Computed values

PW91 predicts that cubic ordered EuSe₀.₂₅S₀.₇₅ [No. 221] (remark: doubtful: it includes the strain energy of another functional's geometry) has an alloy formation enthalpy from the Fm3̄m parent compounds EuS and EuSe of 13.72 meV/atom.